{"compound": "Ba2 Br1 Cl1 H2 O2", "space_group": "P3m1, trigonal", "system": "1/1 SL", "method": "r2SCAN meta-GGA", "remark": "doubtful", "hole effective mass mh* harmonically averaged over directions [mₑ]": 4.189}
{"compound": "Br2 Cl4 Cs1 Rb1", "space_group": "R-3m, rhombohedral", "system": "2/2 SL", "method": "GGA-PBEsol", "V/N [Å³/atom]": 31}
{"compound": "BeCu2SiS4", "space_group": "Amm2", "method": "r2SCAN meta-GGA", "hole effective mass mh* harmonically averaged over directions [mₑ]": 0.610}
{"compound": "Au1 Cu1 Ni6", "space_group": "P2/m, monoclinic", "system": "1/1 SL", "method": "MACE-MPA-0 (machine-learned potential)", "bulk elastic modulus [GPa]": 175}
{"compound": "Al1 Ba1 Ga3", "space_group": "I4mm, tetragonal", "method": "r2SCAN meta-GGA", "density of states N(E) averaged over approximately EF ± 0.4 eV [states/eV per atom]": 0.269}
{"compound": "Hf1 Te3 Ti1", "space_group": "P21/m, monoclinic", "method": "DFT-LDA", "density of states N(E) averaged over approximately EF ± 0.4 eV [states/eV per atom]": 0.690}
{"compound": "Co1 Ge3 Ni1 Pd1 Pt3 Si3", "space_group": "P1, triclinic", "system": "2/2 SL", "method": "GGA-PBEsol", "formation energy per atom [eV per atom]": -0.5}
{"compound": "AlB2", "space_group": "P6/mmm", "method": "DFT-LDA", "bulk elastic modulus [GPa]": 194, "expt.": "bulk modulus 170 GPa"}
{"compound": "LuScCu2Si2", "space_group": "P-3m1", "system": "1 + 1 superlattice", "method": "SevenNet-0 (machine-learned potential)", "formation energy per atom [eV per atom]": -0.7}
{"compound": "Cd1 S3 Se3 Zn5", "space_group": "R3, rhombohedral", "system": "1/1 SL", "method": "Stillinger-Weber (force field)", "bulk elastic modulus [GPa]": 84}
{"compound": "Ce1 La1 Pt8", "space_group": "P4/mmm, tetragonal", "system": "1/1 SL", "method": "LAK", "formation energy per atom [eV per atom]": -0.7}
{"compound": "Au1 Sr2", "space_group": "Fm-3m, cubic", "method": "r2SCAN meta-GGA", "formation energy per atom [eV per atom]": -0.5}
{"compound": "Ag2 In2 S1 Se1 Te2", "space_group": "R3m, rhombohedral", "system": "1/1 SL", "method": "GGA-PBEsol", "formation energy per atom [eV per atom]": -0.2}
{"compound": "Ge1 Sn1 Te2", "system": "two-dimensional structure, two monolayers in the same orientation, tin above tellurium", "method": "rSCAN", "remark": "doubtful: the gap is so narrow that the bands may be crossed or inverted", "theoretical bandgap [eV]": 0.1}
{"compound": "Cd2 N1 Sc1", "space_group": "R-3m, rhombohedral", "method": "OFR2", "remark": "doubtful: it includes the strain energy of another functional's geometry", "formation energy per atom [eV per atom]": 0.3}
{"compound": "Co1 S3 V1", "space_group": "P21/m, monoclinic", "method": "r2SCAN meta-GGA", "lattice parameter a [Å]": 5.955, "cell parameter along the b axis [Å]": 3.280, "c [Å]": 8.022, "ρ [g/cm3]": 4.533, "average nearest-neighbour interatomic distance [Å]": 2.256, "angle between the a and c axes of the conventional cell [deg]": 105.5}
{"compound": "BaGaSb", "space_group": "P3m1", "method": "HSE06 hybrid DFT", "V/N [Å³/atom]": 32}
{"compound": "Ge1 Mo2 Si1 Ti2", "space_group": "P4mm, tetragonal", "method": "r2SCAN meta-GGA", "V/N [Å³/atom]": 15}
{"compound": "Au3 Mg2 Pd3", "space_group": "Pmm2, orthorhombic", "system": "1/1 SL", "method": "DFT-LDA", "theoretical bandgap [eV]": 0.0}
{"compound": "Ni2 Pd2 Ti1 Zr1", "space_group": "Cmmm, orthorhombic", "system": "1/1 SL", "method": "vdW-DF-cx", "density of states N(E) averaged over approximately EF ± 0.4 eV [states/eV per atom]": 0.779}
{"compound": "Fe3CuBi4Te4", "space_group": "Pm", "method": "HSE06 hybrid DFT", "remark": "not the ground state", "theoretical bandgap [eV]": 0.0}
{"compound": "Ga2Se2S", "space_group": "I41md", "method": "GGA-PBEsol", "energy at which optical absorption first reaches 10 per micrometre [eV]": 2.918, "reflectivity at 589 nm [%]": 24.20, "index of refraction at 589 nm": 2.931, "k (589 nm)": 0.115, "index of refraction at 193 nm": 1.779, "k (193 nm)": 2.124}
{"compound": "cubic perovskite YAlO3", "method": "TASK", "energy at which optical absorption first reaches 10 per micrometre [eV]": 6.075, "reflectivity at 589 nm [%]": 10.14, "index of refraction at 589 nm": 1.935, "k (589 nm)": 0.000, "index of refraction at 193 nm": 2.695, "k (193 nm)": 0.364, "expt.": "YAlO3 (Pnma): refractive index 1.97 (mean index)"}
{"compound": "Pb1 Pd6 Sn1", "space_group": "R-3m, rhombohedral", "system": "2/2 SL", "method": "PET-MAD-S 1.6 (machine-learned potential)", "V/N [Å³/atom]": 17}